Within HSE06 hybrid DFT, an arsenic substitutional on oxygen (As_O) in m-hafnia (lowest-energy structure taken separately for each charge) (remark: not checked against measurements) is found to have a (+1/-1) charge transition level above the VBM at -1.5% hydrostatic volume change of 3.544 eV, a (+1/-1) charge transition level above the VBM at +1.5% hydrostatic volume change of 3.575 eV, a thermodynamic transition level ε(+1/-1) relative to the valence band maximum under -2% biaxial strain in the (001) plane of 3.676 eV, a thermodynamic transition level ε(+1/-1) relative to the valence band maximum under +2% biaxial strain in the (001) plane of 3.473 eV, an ε(+1/-1) − E_VBM under [100] uniaxial stress at -1% strain of 3.559 eV and an ε(+1/-1) − E_VBM under [100] uniaxial stress at +1% strain of 3.550 eV.
rutile TiO2 with 2 Ga for Ti and 1 O vacancy in 8 formula units (lowest arrangement found, (110) film at -2% biaxial strain, space group Cm, the ideal rutile cell's axes a ≤ b) was studied in DFT-LDA (remark: not checked against measurements; for one orientation of the dopants; undoped rutile TiO2 comes out much too soft; includes local shifts around the defects), where its site-averaged Ti polar displacement δa equals 0.070 angstrom, its avg. Ti polar shift ∥ b equals 0.070 angstrom and its average polar shift of Ti in the c direction equals 0.075 angstrom.